First-principles data

At the DFT (PBEsol) level, orthorhombic SrV₁₀O₁₅ [Cmce, #64] (+3% uniaxial strain along [010], other dimensions held) (remark: without LO-TO splitting) shows a highest-frequency Γ mode without LO–TO splitting of 708 cm-1.
According to MACE-MPA-0 (machine-learned potential), tetragonal TaSiNi₁₂Ga₂ [I4/mmm, #139] has an average volume per atom of 11.5 Å³ per atom.
According to DFT (PBEsol), monoclinic Ca₂SiTe₄ [P2₁/m, #11] has a calculated energy band gap of 0.37 eV.
At the DFT-LDA level, monoclinic Ag₈Al [C2/m, #12] (remark: doubtful) shows a density of states within about 0.2 eV of the Fermi energy of 0.248 states/eV per atom.
At the optB88-vdW level, monoclinic Ga₂SSe₂ [Cc, #9] shows a formation energy of -0.69 eV/atom.
At the MACE-MPA-0 (machine-learned potential) level, tetragonal MnCu₂Sn [I4/mmm, #139] (remark: not the ground state) shows a Hill shear modulus of 37.72 GPa, a modulus of elasticity (Hill average) of 100.0 GPa, a highest Γ-point phonon frequency of the simulation cell of 202.5 cm-1, an isotropic Poisson ratio (VRH) of 0.326, a longitudinal sound velocity vl (polycrystalline) of 4.199 km/s and a transverse elastic wave velocity in the polycrystal of 2.133 km/s.
At the rev-vdW-DF2 level, trigonal Sn₃Se₂Te [P3̄m1, #164] shows a Hill shear modulus of 29.15 GPa, a modulus of elasticity (Hill average) of 72.74 GPa, an isotropic Poisson ratio (VRH) of 0.248, a longitudinal sound velocity vl (polycrystalline) of 3.762 km/s, a transverse elastic wave velocity in the polycrystal of 2.179 km/s and a Debye temperature from elastic wave velocities of 234.5 K.
According to r2SCAN meta-GGA, rhombohedral V₇Rh₆ [R3̄m, #166] (remark: doubtful) has a calculated energy band gap of 0.00 eV.
According to r2SCAN meta-GGA, monoclinic PbCdSn₄S₆ [P2/m, #10] (at 2 GPa) has an average volume per atom of 23.5 Å³ per atom.
At the MACE-MPA-0 (machine-learned potential) level, trigonal Ca₂PdAu₃Cd₂ [P3m1, #156] (on the lattice of Ca2PdAu3In2) shows a bulk elastic modulus of 56 GPa.
According to HSE06 hybrid DFT, rhombohedral BaPb₂Nb₂O₈ [R3m, #160] has a calculated energy band gap of 4.93 eV.
At the DD-r²SCANH level, AlB4N5 [I-4] (+3% uniaxial strain along [001], other dimensions held) shows a calculated minimum direct band gap of 6.537 eV.
At the DD-r²SCANH level, trigonal CsCdCoH₆ [P312, #149] (at 9 GPa) (remark: doubtful: the k-points may have missed a band edge, or a crossing of bands) shows a calculated energy band gap of 4.10 eV.
According to HSE06+D3(BJ), triclinic C₁₀H₆N₂O₂ [P1̄, #2] has a calculated minimum direct band gap of 2.737 eV.
At the PET-MAD-S 1.6 (machine-learned potential) level, hexagonal Y₃Sc₃RhPbSi [P6̄, #174] (-3.6% biaxial strain in the (0001) plane) shows a strain energy of 19.33 meV atom⁻¹ and an average in-plane stress (tensile positive) of -3.718 GPa.
According to DFT (PBEsol), rhombohedral Lu₆TaO₁₂ [R3̄, #148] (on the lattice of Sc6TaO12) has a density of states within about 0.4 eV of the Fermi energy of 0.415 states/eV per atom.